{"formula": "CoCu3Sn6", "sg": "P21/c", "case": "(001) surface, 18.2 Å film", "xc": "DFT-r2SCAN", "work function Φ [eV]": 4.34}
{"formula": "Al2NiRh", "case": "(110) thin film, about 12 Å thick, with Ga for the outermost Al", "xc": "SOGGA", "work function Φ [eV]": 4.82}
{"formula": "tricopper silicide", "sg": "Pm-3m, no. 221", "case": "(111) slab, 10.4 Å film", "xc": "DFT (LDA)", "work function Φ [eV]": 5.10}
{"formula": "IrNiSi4", "sg": "R-3m, no. 166", "case": "(11-20) slab, 5.9 Å film", "xc": "DFT-PBEsol", "work function Φ [eV]": 4.92}
{"formula": "PtRh2Ru", "sg": "P4mm, no. 99", "case": "(110) slab, 3.8 Å film", "xc": "DFT (LDA)", "work function Φ [eV]": 5.42}
{"formula": "PdSn", "case": "(110) thin film, about 10 Å thick, with Si for the outermost Sn", "xc": "DFT-HSE06", "work function Φ [eV]": 4.47}
{"formula": "Sb3SnTe6", "sg": "Cm, no. 8", "case": "atomically thin sheet, 1 layer", "xc": "SOGGA", "work function Φ [eV]": 4.76}
{"formula": "Ru2CoNi2Al3", "sg": "R3m", "case": "(11-20) surface, 10.2 Å film", "xc": "r2SCAN+rVV10", "work function Φ [eV]": 4.91}
{"formula": "Au2MnZn", "sg": "Fm-3m, no. 225", "case": "(110) slab, 8.9 Å film", "xc": "DFT-HSE06", "work function Φ [eV]": 4.54}
{"formula": "Ge2Mg3", "sg": "P4_32_12, no. 96", "case": "(100) slab, 5.3 Å film", "xc": "DFT (LDA)", "remark": "doubtful", "work function Φ [eV]": 4.02}
{"formula": "Cr4Al", "case": "(110) film, about 9 Å thick ({310} on the underlying cubic axes), with Mn for the outermost Cr", "xc": "DFT (LDA)", "remark": "doubtful: the pseudopotential, basis or grid may have caused an error", "work function Φ [eV]": 3.63}
{"formula": "Al6AuGe4La2", "sg": "R-3m, no. 166", "case": "(10-11) slab, 7.3 Å film", "xc": "GAM", "work function Φ [eV]": 3.35}
{"formula": "AgPd2Sb", "sg": "Fm-3m, no. 225", "case": "(110) slab, 11.4 Å film", "xc": "DFT-HSE06", "work function Φ [eV]": 4.58}
{"formula": "Al2Mg7Zn2", "sg": "C2/m, no. 12", "case": "(100) slab, 10.6 Å film", "xc": "DFT-PBEsol", "work function Φ [eV]": 3.74}
{"formula": "Ag2TcI6", "sg": "R-3", "case": "sheet, 2 layers", "xc": "rev-vdW-DF2", "work function Φ [eV]": 5.51}
{"formula": "Ni2PdSn4", "sg": "R-3m, no. 166", "case": "(10-11) slab, 10.6 Å film", "xc": "HISS", "work function Φ [eV]": 4.60}
{"formula": "Al2CoNi2Pt", "sg": "P4mm, no. 99", "case": "(110) slab, 4.0 Å film", "xc": "DFT-r2SCAN", "remark": "doubtful", "work function Φ [eV]": 4.84}
{"formula": "Si3Ti2V", "sg": "Amm2, no. 38", "case": "(010) slab, 7.5 Å film", "xc": "DFT-HSE06", "work function Φ [eV]": 4.42}
{"formula": "TaIr", "sg": "Pmma", "case": "(100) surface, 20.6 Å film", "xc": "mBEEF", "work function Φ [eV]": 4.47}
{"formula": "Au2SrYZn2", "sg": "P-3m1, no. 164", "case": "(11-20) slab, 6.8 Å film", "xc": "vdW-DF2", "work function Φ [eV]": 3.74}
{"formula": "BaGe2Ni", "sg": "R-3m, no. 166", "case": "(11-20) slab, 6.1 Å film", "xc": "r2SCAN+rVV10", "work function Φ [eV]": 3.06}
{"formula": "Ba5In2Zn", "sg": "Pbam, no. 55", "case": "(010) slab, 14.1 Å film", "xc": "SOGGA", "work function Φ [eV]": 2.09}
{"formula": "MnAgAl2", "sg": "P4/mmm", "case": "(110) surface, 3.9 Å film", "xc": "DFT-PBEsol", "work function Φ [eV]": 4.46}
{"formula": "Mg3Zn2Sn", "sg": "P4/mmm", "case": "(110) surface, 11.7 Å film", "xc": "DFT (LDA)", "work function Φ [eV]": 4.10}